Computed values

3C-SiC, Ir<sub>Si</sub> by DD-RSH-CAM (remark: a charge may not be stable) -> lower limit of the stable charge states -1 e
normal spinel MgAl<sub>2</sub>O<sub>4</sub>, As<sub>i</sub> by r²SCAN with HSE06 band edges (remark: a lower state may be missing; the guest may have taken a host atom's site) -> lower limit of the stable charge states -3 e
ZB GaAs, Cr<sub>Ga</sub> by HSE06 hybrid DFT (remark: this method missed its lab check) -> lower limit of the stable charge states -1 e
monoclinic Al<sub>7</sub>BN<sub>8</sub> (space group Cm), H<sub>N</sub>, ordered alloy, Wyckoff position 2a, neighbors: 1 B + 3 Al, mean distance 1.83 Å by DD-RSH-CAM (remark: the carriers may be the host's own; a charge may not be stable) -> lower limit of the stable charge states -2 e
zinc-blende GeSi (space group F-43m), Ba on Si's site by r²SCAN with HSE06 band edges (remark: a further charge may be stable; a charge may not be stable) -> lower limit of the stable charge states -2 e
β-Ga<sub>2</sub>O<sub>3</sub> (space group C2/m), Fe<sub>i</sub> by HSE06 hybrid DFT (remark: a lower state may be missing; a further charge may be stable; this method missed its lab check) -> lower limit of the stable charge states 0.00 e
As2Se3 (space group C2/m), W on As's site, on the 4i site with 6 Se neighbours at a mean 2.68 Å by r²SCAN+rVV10 with HSE06 band edges (remark: a charge may not be stable; a further charge may be stable; this method missed its lab check) -> lower limit of the stable charge states -4 e
monoclinic YAl<sub>3</sub>N<sub>4</sub> (space group Cm), As<sub>N</sub>, ordered-alloy cell, site 2a, Al coordination number 4, mean interatomic distance to these Al atoms 2.02 Å by HSE06 hybrid DFT (remark: a lower state may be missing; a further charge may be stable) -> lower limit of the stable charge states 0.00 e
rhombohedral Pb<sub>2</sub>ZrTiO<sub>6</sub> (space group R3m), W<sub>i</sub> by r²SCAN with HSE06 band edges (remark: a lower state may be missing; the carriers may be the host's own; a charge may not be stable) -> lower limit of the stable charge states -2 e
alpha-AlF<sub>3</sub> (space group R-3c), Cr<sub>Al</sub> by r²SCAN with HSE06 band edges (remark: a further charge may be stable; this method missed its lab check) -> lower limit of the stable charge states -1 e
Ge4Se3S (space group P-1), interstitial As, an ordered alloy by r²SCAN+rVV10 with HSE06 band edges (remark: a lower state may be missing; a further charge may be stable) -> lower limit of the stable charge states -1 e
triclinic HfZrO<sub>4</sub> (space group P-1), Cu<sub>Zr</sub>, ordered alloy by DD-RSH-CAM (remark: a further charge may be stable; this method missed its lab check) -> lower limit of the stable charge states -3 e